{"compound": "outward S diffusion at the Si-terminated h-MoSi2(10-11) surface", "system": "1.4 S atoms/nm², from its most stable site up to 2.15 Å deep to that on the surface", "method": "r2SCAN+rVV10 + harmonic transition-state theory on rescaled rev-vdW-DF2 geometries and vibrations", "remark": "not checked against measurements; a host atom moved far off its site; metastable, as a structure with a displaced host atom lies over 1 eV lower; a lower minimum on the inner side makes the barrier from there higher; the saddle leads to a state with a displaced host atom", "log10 of the rate constant in s⁻¹ (200 °C)": 11.6, "log10 of the rate constant in s⁻¹ (300 °C)": 11.8, "log10 of the rate constant in s⁻¹ (400 °C)": 12.0}
{"compound": "inward migration of fluorine at the aluminum-terminated θ-CuAl2(001) surface", "system": "the most weakly bound atom of an adsorbed layer of 5.5 F atoms/nm² (4 per cell), with the others left on the surface, from its most stable site on the surface to that up to 2.15 Å deep", "method": "r2SCAN+rVV10 + harmonic transition-state theory on rescaled rev-vdW-DF2 geometries and vibrations", "remark": "not checked against measurements; the saddle leads to a state with another adatom moved", "log10 of the rate constant in s⁻¹ (200 °C)": -9.0, "log10 of the rate constant in s⁻¹ (300 °C)": -5.3, "log10 of the rate constant in s⁻¹ (400 °C)": -2.6}
{"compound": "nitrogen diffusion toward the stepped Mo(321) surface from below", "system": "the most weakly bound atom of an adsorbed layer of 5.4 N atoms/nm² (3 per cell), with the others left on the surface, from its most stable site 2.15 to 4.3 Å deep to that up to 2.15 Å deep", "method": "RPBE + harmonic transition-state theory on rescaled rev-vdW-DF2 geometries and vibrations", "remark": "not checked against measurements; a whole plane shifted sideways, so it may depend on the slab's size", "log10 of the rate constant in s⁻¹ (200 °C)": 1.7, "log10 of the rate constant in s⁻¹ (300 °C)": 3.7, "log10 of the rate constant in s⁻¹ (400 °C)": 5.1}
{"compound": "inward migration of atomic oxygen at the (0001) surface of ruthenium", "system": "the most weakly bound atom of an adsorbed layer of 15.7 O atoms/nm² (9 per cell), with the others left on the surface, from its most stable site up to 2.15 Å deep to that 2.15 to 4.3 Å deep", "method": "r2SCAN+rVV10 + harmonic transition-state theory on rescaled rev-vdW-DF2 geometries and vibrations", "remark": "not checked against measurements", "log10 of the rate constant in s⁻¹ (200 °C)": -5.5, "log10 of the rate constant in s⁻¹ (300 °C)": -2.2, "log10 of the rate constant in s⁻¹ (400 °C)": 0.1}
{"compound": "O diffusion into the Si-terminated ZrSi2(021) surface", "system": "axes c < a < b, the most weakly bound atom of an adsorbed layer of 4.9 O atoms/nm² (3 per cell), with the others left on the surface, from its most stable site up to 2.58 Å deep to that 2.58 to 5.16 Å deep", "method": "rev-vdW-DF2 + harmonic transition-state theory", "remark": "not checked against measurements", "log10 of the rate constant in s⁻¹ (200 °C)": -0.3, "log10 of the rate constant in s⁻¹ (300 °C)": 2.1, "log10 of the rate constant in s⁻¹ (400 °C)": 3.7}
{"compound": "amorphous SiO_x network with stoichiometry x = 1.5 (represented by Si44O66)", "system": "reaction Si-Si + HCl → Si-Cl + H-Si of one molecule with one Si-Si bond, at one 2.37 Å bond picked as typical, with the attacked Si bonded to 3 O and 1 Si, and the leaving Si to 2 O and 2 Si at angles of 99°, 109° and 117° to the bond", "method": "transition-state theory on r2SCAN+rVV10", "remark": "not checked against measurements; the glass is a bond-switching model; other bonds change too; may be several orders of magnitude too high; no tunnelling or back reaction", "log10 of the rate constant in s⁻¹ (once the molecule is beside the bond, 25 °C)": -4.6, "log10 of the rate per bond in s⁻¹ (in equilibrium with the gas at 1 bar, 25 °C)": -26.5}
{"compound": "inward diffusion of P at the Rh(111) surface", "system": "1.8 P atoms/nm², from its most stable site on the surface to that 2.15 to 4.3 Å deep", "method": "rev-vdW-DF2 + harmonic transition-state theory", "remark": "not checked against measurements; the saddle leads to a state with a displaced host atom", "log10 of the rate constant in s⁻¹ (200 °C)": -28.4, "log10 of the rate constant in s⁻¹ (300 °C)": -21.3, "log10 of the rate constant in s⁻¹ (400 °C)": -16.2}
{"compound": "B migration (outward) at NiAl(100) (Al termination)", "system": "1.5 B atoms/nm², from its most stable site up to 2.15 Å deep to that on the surface", "method": "r2SCAN+rVV10 + harmonic transition-state theory on rescaled rev-vdW-DF2 geometries and vibrations", "remark": "not checked against measurements; a host atom moved far off its site; metastable, as a structure with a displaced host atom lies lower; the saddle leads to a state with a displaced host atom", "log10 of the rate constant in s⁻¹ (200 °C)": 8.7, "log10 of the rate constant in s⁻¹ (300 °C)": 9.5, "log10 of the rate constant in s⁻¹ (400 °C)": 10.0}
{"compound": "amorphous-phase SrTiO3", "system": "reaction Sr-O + NH3 → Sr-NH2 + H-O of one molecule with one Sr-O bond, at one 2.54 Å bond picked for a low transition state, with the attacked Sr bonded to 6 O, and the leaving O to 1 Ti and 3 Sr at angles of 98°, 109° and 133° to the bond", "method": "transition-state theory on r2SCAN+rVV10", "remark": "not checked against measurements; a learned potential made the glass; other bonds change too; may be several orders of magnitude too high; the search is unsure in glasses with a metal; the attacked bond doesn't fully break; no tunnelling or back reaction", "log10 of the rate constant in s⁻¹ (once the molecule is beside the bond, 25 °C)": 6.0, "log10 of the rate per bond in s⁻¹ (in equilibrium with the gas at 1 bar, 25 °C)": 2.0}
{"compound": "outward diffusion of F at the Si-terminated NiSi2(111) surface", "system": "the most weakly bound atom of an adsorbed layer of 5.9 F atoms/nm² (3 per cell), with the others left on the surface, from its most stable site up to 2.58 Å deep to that on the surface", "method": "r2SCAN+rVV10 + harmonic transition-state theory on rescaled rev-vdW-DF2 geometries and vibrations", "remark": "not checked against measurements; a whole plane shifted sideways, so it may depend on the slab's size; the saddle leads to a state with another adatom moved", "log10 of the rate constant in s⁻¹ (200 °C)": 0.7, "log10 of the rate constant in s⁻¹ (300 °C)": 2.8, "log10 of the rate constant in s⁻¹ (400 °C)": 4.3}
{"compound": "outward migration of boron at Nb(110)", "system": "1.6 B atoms/nm², from its most stable site 2.15 to 4.3 Å deep to that up to 2.15 Å deep", "method": "r2SCAN+rVV10 + harmonic transition-state theory on rescaled rev-vdW-DF2 geometries and vibrations", "remark": "not checked against measurements", "log10 of the rate constant in s⁻¹ (200 °C)": 0.6, "log10 of the rate constant in s⁻¹ (300 °C)": 2.8, "log10 of the rate constant in s⁻¹ (400 °C)": 4.3}
{"compound": "inward diffusion of O at the ferromagnetic Co(0001) surface", "system": "the most weakly bound atom of an adsorbed layer of 4.2 O atoms/nm² (2 per cell), with the others left on the surface, from its most stable site up to 2.15 Å deep to that 2.15 to 4.3 Å deep", "method": "RPBE + harmonic transition-state theory on rescaled rev-vdW-DF2 geometries and vibrations", "remark": "not checked against measurements; a lower route may have been missed", "log10 of the rate constant in s⁻¹ (200 °C)": -1.9, "log10 of the rate constant in s⁻¹ (300 °C)": 0.7, "log10 of the rate constant in s⁻¹ (400 °C)": 2.5}
{"compound": "amorphous HfSiO4", "system": "reaction Si-O + NH3 → Si-NH2 + H-O of one molecule with one Si-O bond, at one 1.59 Å bond picked for a low transition state, with the attacked Si bonded to 4 O, and the leaving O to 1 Si and 1 Hf at an angle of 117° to the bond", "method": "transition-state theory on r2SCAN+rVV10", "remark": "not checked against measurements; a learned potential made the glass; other bonds change too; may be several orders of magnitude too high; the search is unsure in glasses with a metal; includes the molecule's move from another atom, where it may react more easily; the attacked bond doesn't fully break; no tunnelling or back reaction", "log10 of the rate constant in s⁻¹ (once the molecule is beside the bond, 25 °C)": -14.7}
{"compound": "bulkward diffusion of N at C54-phase TiSi2(131) (Si/Ti termination)", "system": "axes a < b < c, 1.4 N atoms/nm², from its most stable site on the surface to that up to 2.15 Å deep", "method": "RPBE + harmonic transition-state theory on rescaled rev-vdW-DF2 geometries and vibrations", "remark": "not checked against measurements", "log10 of the rate constant in s⁻¹ (200 °C)": -2.7, "log10 of the rate constant in s⁻¹ (300 °C)": 0.2, "log10 of the rate constant in s⁻¹ (400 °C)": 2.2}
{"compound": "inward migration of atomic boron at the (110) surface of tungsten", "system": "1.8 B atoms/nm², from its most stable site on the surface to that up to 2.15 Å deep", "method": "r2SCAN+rVV10 + harmonic transition-state theory on rescaled rev-vdW-DF2 geometries and vibrations", "remark": "not checked against measurements; a lower route may have been missed", "log10 of the rate constant in s⁻¹ (200 °C)": -16.9, "log10 of the rate constant in s⁻¹ (300 °C)": -11.7, "log10 of the rate constant in s⁻¹ (400 °C)": -8.1}
{"compound": "amorphous SiO_x network with stoichiometry x = 1.75 (represented by Si40O70)", "system": "reaction Si-O + H2 → Si-H + H-O of one molecule with one Si-O bond, at one 1.65 Å bond picked for a low transition state, with the attacked Si bonded to 2 O and 2 Si, and the leaving O to 2 Si at an angle of 146° to the bond", "method": "transition-state theory on r2SCAN+rVV10", "remark": "not checked against measurements; the glass is a bond-switching model; may be several orders of magnitude too high; no tunnelling or back reaction", "log10 of the rate constant in s⁻¹ (once the molecule is beside the bond, 25 °C)": -22.2, "log10 of the rate per bond in s⁻¹ (in equilibrium with the gas at 1 bar, 25 °C)": -24.7}